First-principles data

We ran HSE on an As dopant on a Ge site (site 6 of 8) in SnGe2 [Cm] (1 out of 24) (remark: doubtful: it includes the strain energy of another functional's geometry) and found that its substitution energy is 0.50 eV.

We ran r²SCAN on Cu substituting for Zn (next to 4 Se) in Zn4SSe3 [P-4m2] (1 in 16) and found that its substitution energy is 1.71 eV.